Calculated properties

Formula	System	Theory	Remark	Result
bare Cu(111) slab	surface Cu atom (bonded to 9 Cu, and to Cl of the adsorbate; level with the adsorbate-free surface's top heavy atom; one of 5 alike) beside the adsorbed product of the step WCl5 → WCl4* + Cl*, at a coverage of 1.14/nm²	PBEsol ΔSCF on r2SCAN+rVV10 geometries	its lab check passed, but had no case like this; may be in another magnetic state; the product may have lower forms	Cu 2p3/2 BE (vs. EF, one-point calibration to experiment) 932.52 eV; XPS chemical shift of Cu 2p3/2 from the substrate component -0.29 eV
bare Cu₂O(111) surface	surface Cu atom (bonded to H and 2 O; 0.6 Å below the adsorbate-free surface's top heavy atom) beside reacted SiH4 (split into SiH3 (on Cu and O) and H (on Cu)), at a coverage of 0.81/nm²	PBEsol ΔSCF on r2SCAN+rVV10 geometries	its lab check passed, but had no case like this; another termination may be more stable; the surface is metastable, as it has a lower form; includes a rearrangement of the slab; its calibration, in a metal, may not carry over; other products may be lower; less sure for a transition metal in a compound	Cu 2p3/2 binding energy (referenced to the vacuum level of the adsorbate-free surface, calibrated to one measured line) 937.59 eV